Calculations on Al3BN2Sb2 in Cm, No. 8 with r²SCAN yield a mean distance from the Sb site to its first shell of neighbours of 2.458 Å.
Calculations on GaAl2BSb4 in Pm, No. 6 with r²SCAN yield a mean distance from the Sb site to its first shell of neighbours of 2.530 Å.